Computed values

Calculations on w-Al0.833Mg0.083Hf0.083N with a 180° domain wall on (11-20) (the armchair inversion boundary, one random arrangement of 240 sites) with r²SCAN+rVV10 yield a d_mean(Al) inside a domain of 1.900 Å, a d_mean(Mg) inside a domain of 2.043 Å, a d_mean(Hf) inside a domain of 2.034 Å, a mean bond length dav of Al in the domain-wall layer of 1.895 Å, a mean bond length dav of Mg in the domain-wall layer of 2.035 Å and a mean bond length dav of Hf in the domain-wall layer of 2.033 Å.